First-principles data

diamond-cubic Ge (space group Fd-3m), substitutional Ga atom adjacent to a substitutional N atom, at the measured lattice, charge -1, spin 1/2, about C3v symmetry, nucleus: Ge with 4 Ge at 2.45 to 2.46 Å, 9.67 Å from the atom with the most spin, mean of 3 alike by PBEsol on HSE06 geometries (remark: the cell is far too small for this state; sensitive to the k-mesh; rough, as it's sensitive to the k-mesh; the isotropic part lacks core polarization) → a_iso(⁷³Ge) -8.15 MHz, ⁷³Ge dipolar hyperfine constant T (A∥ = a_iso + 2T) -0.16 MHz
Cl-covered InP(110) at a coverage of 10.9 Cl atoms/nm², starting from the clean surface, reaction HCl(g) → Cl(surface) + 1/2 H2(g), 1.47 nm² cell by r2SCAN+rVV10 (remark: this method missed its lab check on metals; a rebuilt layer, which a real surface needn't reach) → integral reaction energy at this coverage, averaged from zero coverage -0.81 eV
La3Rh4Ge4 (space group Immm), r2SCAN structure, axes a < b < c by r2SCAN + Boltzmann transport with a constant mean free path (remark: not checked against measurements) → relative resistivity change in a transverse magnetic field (orbital effect, averaged over three axes, B times mean free path of 100 T nm) 2.4 %, relative resistivity change in a transverse magnetic field (orbital effect, averaged over three axes, B times mean free path of 1000 T nm) 63 %, relative resistivity change from orbital motion in a longitudinal magnetic field, averaged over three axes at Bℓ = 100 T nm 0.55 %, relative resistivity change from orbital motion in a longitudinal magnetic field, averaged over three axes at Bℓ = 1000 T nm 10 %
4H-SiC, S substitutional on C adjacent to a C-site vacancy, on the hexagonal site of C and the quasi-cubic site of C, net spin 1 μB at charge +3 and 0 μB at charge +2 by HSE06 + one-dimensional multiphonon theory (remark: the pair isn't bound at some charges; the repulsion is overstated; such values missed their lab check badly, and real capture can be far faster) → hole capture cross-section σp at room temperature via direct multiphonon emission, defect charge q = +2 before capture 2.7e-19 cm², hole capture cross-section σp at 150 K via direct multiphonon emission, defect charge q = +2 before capture 1.1e-20 cm², hole capture cross-section σp at 450 K via direct multiphonon emission, defect charge q = +2 before capture 1.1e-18 cm², direct multiphonon rate coefficient for hole capture at room temperature into the defect with initial charge q = +2 2.4e-12 cm³/s, activation energy of the hole capture cross section near 300 K for charge state +2 0.10 eV
reaction RuCp2* → Ru(cyclo[CCHCHCHCH])(Cp)* + H* on Al-terminated RuAl(100) precovered with 22.3 Ru per nm², 1.61 nm² cell by harmonic transition-state theory on rev-vdW-DF2 (remark: this method missed its lab check on clean surfaces' barriers; an adsorbate's ring lies on the surface, and has nearly left its metal; it may split as it lands; the program warned about an electronic state; the search may have missed a lower arrangement of the layer; may be too fast, as any rise to the separated fragments isn't counted) → decadic logarithm of the forward rate coefficient in s⁻¹ at 200 °C 3.6, decadic logarithm of the forward rate coefficient in s⁻¹ at 300 °C 5.3, decadic logarithm of the forward rate coefficient in s⁻¹ at 400 °C 6.5
Si3≡Si• dangling bond near the HfO2/Si(001) interface, 0.7 Å into the Si from interface 2, the lower (001) face of Si against HfO2, total charge 0, reaction: Si• + H2S → Si-SH + H by LC-ωPBE (remark: one path at one site in one model; a route with other bond changes is lower; the released atom ends up bonded, not free; the reactants have a lower arrangement; not checked against measurements) → forward activation energy 0.20 eV
reactant complex of the gas-phase reaction Si(CH3)3(NHSi(CH3)3) + Si(NH2)(OSiH3)3 → Si(CH3)3(NH2) + Si(CH3)3(NHSi(OSiH3)3), singlet; second reactant: a molecular model of an amino group on oxide; surface modeled: silicon oxynitride by ωB97X-D3(BJ) → Si···N separation for the longer bond made in the reaction 3.86 angstrom, Mayer bond order (MBO) of the longer Si–N bond made in the reaction 0.00
amorphous Ga-Zn oxide (Ga:Zn = 1:2), O atom (bonded to 1 Ga and 3 Zn; 3.16 Å from the defect) at an O vacancy with one H 2.8 Å away (charge -1; as H on metal; the missing O was bonded to 3 Ga; the metals nearest to the vacant site are Ga at 1.5 Å, Ga at 1.6 Å, Ga at 2.5 Å, Zn at 3.3 Å and Zn at 3.7 Å) by DFT (r2SCAN) (remark: not checked against measurements; a learned potential made the glass; metals trap two of the electrons, and in HSE06 such forms are almost never as stable as charge +1; without the cell's charged background, about 0.2 eV higher per unit of positive charge; with the core hole its sign may differ) → initial-state O 1s core-level binding energy shift relative to the O average in the defect-free film 0.37 eV, O 1s BE shift (initial state only, same atom, defective minus pristine) 0.37 eV
ZnO (P63mc) with Hf on 6.25% of the Zn sites (2.6×10²¹ cm⁻³), periodic array of neutral dopants, at the undoped r2SCAN lattice, site symmetry 3m, no spin-orbit coupling by DFT (r2SCAN) (remark: not checked against measurements; another form is close in energy, and other methods may prefer it) → doped-to-undoped band velocity ratio at the Fermi surface, corrected for supercell band folding 0.91, fraction of spectral weight remaining in the unfolded band at the Fermi surface (FS) 76 %, Hf-derived fraction of the band at the Fermi level EF 3.8 %, wavefunction weight of the undoped band on the replaced atom at kF 2.5 %
CuAl2 (space group I4/mcm), pair of substitutional titanium (replacing aluminum) and interstitial nitrogen atoms, θ phase structure, 96-site supercell, 3.74 Å apart, sharing 1 host neighbour, N beside 4 Al by DFT (r2SCAN) (remark: not checked against measurements) → binding energy Eb (positive values indicate an attractive interaction) 0.015 eV
an Al vacancy near the interface of Si3N4 on the polar faces of Al0.25Ga0.75N, 3.2 Å into the Al0.25Ga0.75N from interface 1, the metal face, (0001), of Al0.25Ga0.75N against Si3N4, at a site bonded to 4 N by TASK (remark: one site in one model; the defect moves or rebonds away from this site; the same calculation in HSE06 missed its lab check) → U_eff (q = -1) 0.36 eV
sublimation 1/2 Ti2(C11H17)2F6(s) → TiC11F3H17(g) (C11H17 has SMILES CCc1c(C)c(C)[c-](C)c1C), molecular crystal, space group P21/c, 8 formula units per primitive cell by r2SCAN-D4//rev-vdW-DF2 (remark: the same calculation in rev-vdW-DF2 missed its lab check on differences between like compounds) → magnitude of the static lattice energy (vibrations neglected) 106.5 kJ mol⁻¹, enthalpy of sublimation at 298 K, estimated as the static sublimation energy minus 2RT 101.6 kJ mol⁻¹
F interstitial in a monoclinic HfO2(010) stack sandwiched between TiN(001) electrodes, with 3.7 more O atoms per nm², 2.3 Å inside the electrode from interface 1, 9.4×10¹³ per cm² by LAK (remark: one site in one model; the defect moves or rebonds away from this site) → Bader charge on F -0.88 e
Al2O3 on In-terminated InP(001), O atom (bonded to 2 Al at 1.78 to 1.81 Å and 1 In at 2.15 Å; 4.8 Å from the defect's centre; 1.2 Å into the amorphous Al2O3 from the interface) at an In dangling bond (backed by two P and one O) (charge +1; 0.9 Å into the InP from the interface) in a stack by r2SCAN ΔSCF on HSE06 geometries (remark: atoms' shifts narrowly missed their lab check; one small model of the interface; includes a wider rearrangement of the stack) → EB(O 1s, with defect) − EB(O 1s, same atom without defect) 0.70 eV
Mo3Si (space group Pm-3n), Sn_i diffusion by DFT (r2SCAN) → QTAIM (Bader) net atomic charge of Sn at the saddle point -0.36 e, m_Sn at the TS 0 μB, saddle-point relaxation volume 32.4 Å³, shortest Sn-Si interatomic distance at the saddle point 2.39 angstrom, shortest Sn-Mo interatomic distance at the saddle point 2.43 angstrom
Ge–O bond cleavage in Ge(OH)-OGeOH (a cluster model of GeO) by HF2⁻ in aqueous solution, 3 further explicit waters, etchant at 1 mol/L, associative path by ωB97M-V/SMD//B3LYP-D4 (remark: this method missed its lab check) → Gibbs free energy barrier at 25 °C (largest rise from the reactants or any preceding minimum, including off-path minima) 55.5 kJ mol⁻¹, lg(k/s⁻¹) per bond from Eyring theory at 25 °C and c(etchant) = 1 mol/L 3.1, per-bond log_10(k_TST/L mol⁻¹ s⁻¹) at 25 °C in the dilute limit 7.3
α-quartz SiO2, Ge substitutional on Si adjacent to Li at an interstitial site, charge 0, spin 1/2, about C1 symmetry, nucleus: O with 1 Si at 1.60 Å and 1 Ge at 1.81 Å, 1.81 Å from the atom with the most spin by hybrid DFT (HSE06) (remark: this charge is never the stable one) → principal component of A(¹⁷O) with the smallest absolute value -94.0 MHz, intermediate-magnitude principal value of the ¹⁷O hyperfine tensor -94.9 MHz, ¹⁷O principal hyperfine coupling constant (largest in magnitude) -178 MHz, core spin-polarisation contribution to A_iso(¹⁷O) 21.5 MHz
OH- and NH-covered beta-phase Si3N4(0001) (6.0 and 6.0 per nm², respectively), Ta atom (bonded to 5 Cl, and to O of the surface) of intact adsorbed TaCl5, coverage 0.67 per nm² by HSE06 ΔSCF on r2SCAN+rVV10 geometries (remark: its lab check passed, but had no case like this; the surface is metastable, as it has a lower form; its calibration, in a metal, may not carry over; a bond of the surface opens; less sure, as electrons probably drifted into a level that the hole pulls down; less sure for a transition metal in a compound) → Ta 4f7/2 binding energy (referenced to the vacuum level of the adsorbate-free surface, calibrated to one measured line) 32.35 eV
reaction Ir(acac)3* → Ir(CH3C(O)CC(CH3)O)(acac)2* + H* on Ir(111) precovered with 3.1 C2H5 per nm², 1.61 nm² cell, acac: acetylacetonate by harmonic transition-state theory on RPBE//rev-vdW-DF2 (remark: the barrier may be too high, as the path starts above the reactants' lowest state; may be too fast, as any rise to the separated fragments isn't counted; the reactant is unbound in this method, so this means little) → decadic logarithm of the forward rate coefficient in s⁻¹ at 200 °C -1.1, decadic logarithm of the forward rate coefficient in s⁻¹ at 300 °C 1.2, decadic logarithm of the forward rate coefficient in s⁻¹ at 400 °C 2.9
fluorinated alpha-Al2O3(0001), 10.2 F/nm², reaction Al(CH3CN)* + CH3CN(g) → Al(CH3CN)2* at a top Al atom (originally bonded to 3 F and 3 O), in a rebuilt form of the surface, 1.37 nm² cell by rev-vdW-DF2//r2SCAN+rVV10 (remark: not checked against measurements; a state may be metastable; the surface has many rebuilt forms, and lower ones may exist) → ΔE_uptake of the ligand -0.88 eV
unmodified anatase TiO2(001), etch step NF3(g) → 2 F (each on 1 Ti) + NF (on 1 O), with the surface's Ti-O and Ti-O parted (NF3 breaking its N-F bond), 1.28 nm² cell by transition-state theory on ωB97M-V//r2SCAN+rVV10 (remark: not checked against measurements; the surface is metastable, as it has a lower form) → log10(rate/s⁻¹) per free site, from the gas at 1 Torr and 25 °C -3.6, log10(rate/s⁻¹) per free site, from the gas at 1 Torr and 250 °C -1.6, log10(rate/s⁻¹) per free site, from the gas at 1 Torr and 600 °C -0.3, log10 of the unimolecular rate constant in s⁻¹ at 25 °C, adsorbed state to transition state 2.4, log10 of the unimolecular rate constant in s⁻¹ at 250 °C, adsorbed state to transition state 6.5, log10 of the unimolecular rate constant in s⁻¹ at 600 °C, adsorbed state to transition state 8.6
(10-10) face of AlN whose topmost Al atoms each carry one NH2 and whose topmost N atoms each carry one H, band of the twist of NH2 bonded to Al and Hf (mixed with the wag of NH2 bonded to Al and Hf; one mode per cell) at the reacting site before the step N-H* + N-Hf(NH2)3* → (N)2Hf(NH2)2* + NH3 (earlier: HfCl4 binds at N-H and loses Cl as HCl, then NH3 replaces the grafted group's Cl with NH2, releasing HCl (three times)), 0.9 nm² cell by r2SCAN+rVV10 → wave number (harmonic) 817 cm-1, harmonic frequency of the deuterated isotopologue (D replacing H) 618 cm-1
gas-phase oxidative addition of SiH2Cl2 to IrH(CO)3 to form IrH(SiH2Cl)Cl(CO)3 by CCSD(T)//ωB97X-D3(BJ) (remark: the same calculation in ωB97M-V missed its lab check on transition metals' reaction enthalpies) → reaction enthalpy ΔHr (298 K) -45.6 kJ mol⁻¹
In–N bond cleavage in In(NH2)2(NH3)-NHIn(NH2)2(NH3) (a cluster model of InN) by OH⁻ in aqueous solution, 3 further explicit waters, etchant at 1 mol/L, hydrolysis by ωB97M-V/SMD//B3LYP-D4 (remark: this method missed its lab check; includes the metal's uptake of water; the metal may hold too few waters; forms with a further bridge, which can be much lower, were left out) → ΔE_elec of the reactant complex vs. separated reactants -194.3 kJ mol⁻¹, relative electronic energy of the In–N cleavage transition state (separated reactants as zero) -155.5 kJ mol⁻¹, ΔE_elec of the product complex vs. separated reactants -179.1 kJ mol⁻¹
amorphous In-Ga-Zn-O (In:Ga:Zn = 10:1:1), O atom (bonded to 3 In; 3.90 Å from the defect) at interstitial H (charge -1; as a hydroxyl; nearest metals In at 2.5 Å, In at 2.6 Å, In at 2.7 Å, In at 2.7 Å and In at 3.0 Å) by LAK on r2SCAN geometries (remark: such values missed their lab check; a learned potential made the glass; it may ionize in a larger cell; metals trap two of the electrons, and in HSE06 such forms are almost never as stable as charge +1; includes a lasting rearrangement of the glass) → NQCC C_Q for ¹⁷O 4.72 MHz
Al7BN8 (space group Cm), Cd on Al's site, an ordered alloy, on the 4b site with 4 N neighbours at a mean 1.90 Å by DFT (r2SCAN) (remark: this charge state isn't settled) → μ_Cd in the PAW sphere at defect charge state q = +2 0.04 μB, μ_Cd in the PAW sphere at defect charge state q = 0 0.07 μB
monoclinic ZrO2 (space group P21/c), Cl substitutional on O adjacent to H at an interstitial site, charge -1, spin 1/2, on the O site with 3 Zr at a mean 2.09 Å, about C1 symmetry, nucleus: Zr with 7 O at 2.05 to 2.28 Å, 3.17 Å from the atom with the most spin by DD-PBE0 on HSE06 geometries (remark: hardly checked against measurements for such a metal; the orbital term is left out, and may be large; the isotropic part lacks core polarization) → ⁹¹Zr anisotropic hyperfine coupling constant b (A∥ = a + 2b) -4.55 MHz
bare Pnma-NiSi(010) (shortest cell edge along b), F atom (bonded to C; one of 3 alike) of intact adsorbed CF3, coverage 0.89 per nm² by RPBE ΔSCF on r2SCAN+rVV10 geometries (remark: its lab check passed, but had no case like this; the thin slab distorts; the surface is metastable, as it has a lower form; at best metastable, as a reacted form is lower) → F 1s binding energy (referenced to the Fermi level, calibrated to one measured line) 686.61 eV
the reaction HCOOH* → HCO* + OH* on Mo(110) precovered with 10.7 O per nm², 1.12 nm² cell by harmonic transition-state theory on rev-vdW-DF2 (remark: this method missed its lab check on clean surfaces' barriers; the layer has a lower arrangement that the search missed; the barrier may be far too high, as the path may not begin at the reactant's lowest pose; counts from the reactant's rearranged layer; the top may be too high, as its layer is in a higher form than the reactant's; any barrier to entering the layer is left out) → log10 of the unblocked reaction probability per gas-surface encounter at 300 °C (no blocking by the layer) -0.1
C (space group Fd-3m), substitutional Os atom, charge -1, spin 1/2, about C3v symmetry, nucleus: Os with 12 C at 1.82 to 2.59 Å, part of the defect and with the most spin by r2SCAN on HSE06 geometries → Voronoi atomic spin population ρ 0.229 electrons
beta-Ga2O3 (space group C2/m), vacancy of O next to a vacancy of O, charge +1, spin 1/2, on the O site with 3 Ga at a mean 1.91 Å and the O site with 3 Ga at a mean 1.87 Å, about C1 symmetry, nucleus: Ga with 4 O at 1.83 to 1.91 Å, 5.79 Å from the atom with the most spin by hybrid DFT (HSE06) (remark: this charge is never the stable one; the isotropic part lacks core polarization) → ⁶⁹Ga isotropic hyperfine coupling 37.5 MHz, Ga-69 dipolar hyperfine constant A_dip (A∥ = A_iso + 2A_dip) 1.49 MHz
ZrN (space group Fm-3m), in uniaxial strain normal to (110), lateral lattice held by DFT (r2SCAN) (remark: past the first instability in r2SCAN) → d(Zr–N) of the most stretched bond at tensile strain ε = 36% 2.737 angstrom